Computed values

Within optB88-vdW//rev-vdW-DF2, the elementary step Rh(1,5-cyclooctadiene)(cyclopentadienyl)* + O* → Rh(cyclo[CCH2CH2CHCHCH2CH2CH])(cyclopentadienyl)* + OH* over Rh(100) (cod: 1,5-cyclooctadiene) (remark: the same calculation in rev-vdW-DF2 missed its lab check) is found to have an activation barrier from the separately adsorbed reactants of 1.38 eV.
the reaction Ru(tmm)(CO)3* + O* → Ru(CO)3* + CH2C(CH2)CH2O* on Ru(10-15) precovered with 8.9 O per nm² (1.69 nm² cell, tmm: trimethylenemethane) was studied in rev-vdW-DF2 (remark: this method missed its lab check on clean surfaces' barriers; the layer rearranges into a higher form than its reference, and a lower one may exist; an adsorbed state may be short-lived; the layer rearranges into a lower form than its reference; the layer has a lower arrangement that the search missed; the barrier may be far too high, as the path may not begin at the reactant's lowest pose; the search may have missed a lower arrangement of the layer; the barrier may be too low, as DFT didn't follow the whole path; DFT didn't follow the whole path), where its activation barrier from the separately adsorbed reactants equals 2.19 eV.